First-principles data

OH-terminated amorphous HfO2 (6.7 OH nm⁻²), surface Hf atom (bonded to 6 O, and to Br of the adsorbate; 3.1 Å below the adsorbate-free surface's top heavy atom) beside intact adsorbed HfBr4, 0.84 nm⁻² coverage / PBEsol ΔSCF on r²SCAN+rVV10 geometries (remark: its lab check passed, but had no case like this; one small patch, and a learned potential made the glass; less sure for a transition metal in a compound) / core-level Hf 4f7/2 binding-energy shift (relative to the substrate's own line) 0.43 eV
α-cristobalite SiO2(101) with 4.9 single silanols per nm², Hf atom (in C2H8GaHfO3; bonded to 3 O, and to 2 O of the surface) of the adsorbed product of the step Hf-O-H* + GaMe3 → Hf-O-GaMe2* + CH4 (earlier: HfCl4 binds at O-H and loses Cl as HCl, then H2O replaces the grafted group's Cl with OH, releasing HCl (three times)), coverage 0.61 per nm² / PBEsol ΔSCF on r²SCAN+rVV10 geometries (remark: not checked against measurements; the product may have lower forms; less sure for a transition metal in a compound) / core-level Hf 4f7/2 binding-energy shift (relative to Hf bonded to 4 Cl in gaseous HfCl4) -1.62 eV
NH2- and NH-covered beta-phase Si3N4(0001) (6.0 and 6.0 per nm², respectively), Hf atom (in C6H18HfN3; bonded to 3 N, and to 2 N of the surface) of the adsorbed product of the step N-Hf(NEtMe)3* + NH3 → N-Hf(NH2)(NEtMe)2* + HNEtMe (earlier: Hf(NEtMe)4 binds at N-H and loses NEtMe as HNEtMe), 0.67 nm⁻² coverage / r²SCAN ΔSCF on r²SCAN+rVV10 geometries (remark: not checked against measurements; the product may have lower forms; less sure for a transition metal in a compound) / core-level Hf 4f7/2 binding-energy shift (relative to Hf bonded to 4 N in gaseous Hf(NEtMe)4) -0.99 eV / initial-state part of the Hf 4f7/2 shift (relative to Hf bonded to 4 N in gaseous Hf(NEtMe)4) -0.24 eV / final-state (screening) part of the Hf 4f7/2 shift (relative to Hf bonded to 4 N in gaseous Hf(NEtMe)4) -0.75 eV
(OH + H)/Si(100)-(2×1) (one pair per dimer, all OH on one side of the row), Hf atom (in C6H16HfN2; bonded to 2 N, and to 2 O of the surface) of the adsorbed product of the step O-H* + O-Hf(NEtMe)3* → (O)2Hf(NEtMe)2* + HNEtMe (earlier: Hf(NEtMe)4 binds at O-H and loses NEtMe as HNEtMe), 0.85 nm⁻² coverage / r²SCAN ΔSCF on r²SCAN+rVV10 geometries (remark: not checked against measurements; the product may have lower forms; less sure, as electrons probably drifted into a level that the hole pulls down; less sure for a transition metal in a compound) / core-level Hf 4f7/2 binding-energy shift (relative to Hf bonded to 4 N in gaseous Hf(NEtMe)4) 0.12 eV / final-state (screening) part of the Hf 4f7/2 shift (relative to Hf bonded to 4 N in gaseous Hf(NEtMe)4) -0.96 eV
H:Si0.5Ge0.5(100)-(2×1) with both atoms of every dimer singly H-terminated, Hf atom (bonded to H and 4 Br) of intact adsorbed HfBr4, 0.82 nm⁻² coverage / HSE06 ΔSCF on r²SCAN+rVV10 geometries (remark: not checked against measurements; one random arrangement of the alloy; less sure, as electrons probably drifted into a level that the hole pulls down; less sure for a transition metal in a compound) / core-level Hf 4f7/2 binding-energy shift (relative to Hf bonded to 4 Br in gaseous HfBr4) -1.75 eV
gaseous hafnium tetrafluoride (HfF4), Hf atom (bonded to 4 F), molecule in vacuo / HSE06 ΔSCF on r²SCAN+rVV10 geometries (remark: its lab check passed, but lacked some of these elements; less sure for a transition metal in a compound) / core-level Hf 4f7/2 binding-energy shift (relative to Hf bonded to 4 Cl in gaseous HfCl4) 1.01 eV
Ge(100)-(2×1) with two H atoms per dimer, one at each end, Hf atom (in C9H24HfN3; bonded to 3 N, and to Ge of the surface) of the adsorbed product of the step Ge-H* + Hf(NEtMe)4 → Ge-Hf(NEtMe)3* + HNEtMe, 0.78 nm⁻² coverage / HSE06 ΔSCF on r²SCAN+rVV10 geometries (remark: not checked against measurements; the product may have lower forms; less sure for a transition metal in a compound) / core-level Hf 4f7/2 binding-energy shift (relative to Hf bonded to 4 N in gaseous Hf(NEtMe)4) -0.22 eV